LAK with a full core hole on r2SCAN geometries predicts that an O atom (neighbours Ga at 1.87 Å (which has 5 O), In at 2.10 Å (6 O), In at 2.10 Å (5 O); 2.39 Å from the defect) at an O vacancy (charge +2; the missing O was bonded to 3 In and 1 Zn; nearest metals In at 2.4 Å, In at 2.4 Å, In at 2.5 Å, Zn at 2.5 Å and Zn at 3.2 Å) in amorphous In-Ga-Zn oxide (In:Ga:Zn = 4:1:1) (1 eV broadening, energy scale calibrated to ZnO's measured peak) (remark: not checked against measurements; a learned potential made the glass) has an O K-edge XANES peak height (absolute cross section, peak 1 of 4) of 1.24 Mb, an O K-edge XANES peak height (absolute cross section, 2nd of 4 peaks) of 0.77 Mb, an oxygen K-edge X-ray absorption cross section at peak 3 of 4 of 0.60 Mb and an O K-edge XAS peak cross-section (peak 4 of 4) of 0.46 Mb.
PBEsol ΔSCF on r2SCAN+rVV10 geometries gives a surface Ti atom (bonded to 7 Si, and to N of the adsorbate; level with the adsorbate-free surface's top heavy atom) beside intact adsorbed aniline on bare C54-TiSi2(001) (coverage 0.64 per nm²) (remark: its lab check passed, but had no case like this; the thin slab distorts; the surface is metastable, as it has a lower form; a bond of the surface opens) a XPS chemical shift of Ti 2p3/2 from the substrate component of 0.52 eV.
rev-vdW-DF2//r2SCAN+rVV10 gives the etch step *Al + *NH2 + HF(g) → *Al-F + NH3(g) (HF turning NH2 into NH3) on AlN(10-10), with one NH2 on each top Al and one H on each top N (0.93 nm² cell) (remark: not checked against measurements; a higher saddle may lie on the way; the saddle covers only a later part of the step; the saddle covers only part of the step) a reverse barrier height measured from the adsorbed product state of 1.25 eV.
B2GP-PLYP-D3(BJ)//ωB97X-D3(BJ) predicts that the gas-phase dissociative electron attachment e⁻ + SiMeBr3 → SiMeBr2⁻ + Br (remark: not checked against measurements) has a thermochemical threshold at 0 K of 1.58 eV.
PBEsol gives Zn-Zr co-doped wurtzite AlN with 8.33% Zn and 8.33% Zr on the cation sites ((0001) film, equibiaxial strain +2%, one SQS realization, cell contents Al40Zn4Zr4N48) (remark: the same calculation in r2SCAN+rVV10 missed its lab check) an electronic dielectric constant in the basal plane of 5.17 and an ε_∞ parallel to c of 5.49.
RPBE//rev-vdW-DF2 gives MoOI3(ads) → MoOI2(ads) + I(ads) on Si-terminated tetragonal MoSi2(112) (remark: this method puts whole depositions too far uphill) a reaction energy relative to isolated adsorbed species, without coadsorbate interactions of -0.67 eV.
rev-vdW-DF2 predicts that Cl adatoms on the Si-terminated (011) surface of MnP-type RhSi (axes b < a < c) (simulation cell of 1.58 nm² in the surface plane) has a surface work function at 0.6 adsorbates/nm² of 5.08 eV, a Δq_Bader per adsorbate (mean, negative for electron gain) at 0.6 nm⁻² of -0.73 e, a surface work function at 2.5 adsorbates/nm² of 5.63 eV, a Δq_Bader per adsorbate (mean, negative for electron gain) at 2.5 nm⁻² of -0.72 e, a surface work function at 3.8 adsorbates/nm² of 5.83 eV and a Δq_Bader per adsorbate (mean, negative for electron gain) at 3.8 nm⁻² of -0.71 e.
HSE06 gives V_O defect in amorphous InGaZnO4 generated with a cooling rate of 3 K/ps (O-site coordination 1 In + 1 Ga + 1 Zn, mean of 4 sites) (remark: a learned potential made the glass; probably too shallow; leaves out levels buried in the valence band; some of its traps are shallow in r2SCAN, and may ionise in a larger cell) a filled Kohn-Sham defect level relative to the conduction band minimum, charge 0 of -1.44 eV.
r2SCAN+rVV10 gives an unbroken, regular Zn-O bond in the vicinity of the a-SiO2-on-a-InGaZnO4 interface (model no. 2) (0.1 Å into the amorphous SiO2 from interface 1, total charge 0, reaction: Zn-O + H2O → Zn-OH + H-O) (remark: one path at one site in one model; not checked against measurements) an E_TS − E(site⁰) − E(H2O, gas) of 0.22 eV and a formation energy of the final state from the neutral site and gas-phase H2O of -0.44 eV.
r2SCAN+rVV10 predicts that the reaction O-H* + O-InMe2* → (O)2InMe* + CH4 (later ligand exchange; following O-H* + InMe3 → O-InMe2* + CH4; the grafted In is bonded to one O of the surface) on amorphous SiO2 with 4.1 OH per nm² (1.45 nm² cell) (remark: one patch of a glass that a learned potential made) has a new In-O bond length in the product of 2.04 Å.
PBEsol + Boltzmann transport with a constant mean free path predicts that La2IrIn8 (P4/mmm, #123) (cell and coordinates from the r²SCAN meta-GGA) (remark: the same calculation in r2SCAN missed its lab check; so anisotropic that a polycrystal's value can lie far from the mean) has an apparent carrier conc. n_Hall at 295 K (from magnitude of avg. R_H) of 1.83 ×10²² cm⁻³ and a Hall mobility per nm of mean free path at 295 K of 1.90 cm2/V·s.
transition-state theory with Eckart tunneling on ωB97M-V//ωB97X-D3(BJ) predicts that the addition MoO2I2(g) + NH3(g) → Mo(NH2O)(OH)I2(g) (remark: not checked against measurements; part of the path wasn't followed, so the barrier may be higher; needs a change of spin, so may be far slower; may be far slower at low pressure) has a log10(k_∞/cm³ molecule⁻¹ s⁻¹) at 100 °C on the triplet surface of -50.8, a log10(k_∞/cm³ molecule⁻¹ s⁻¹) at 200 °C on the triplet surface of -42.9, a log10(k_∞/cm³ molecule⁻¹ s⁻¹) at 300 °C on the triplet surface of -37.8 and a log10(k_∞/cm³ molecule⁻¹ s⁻¹) at 400 °C on the triplet surface of -34.2.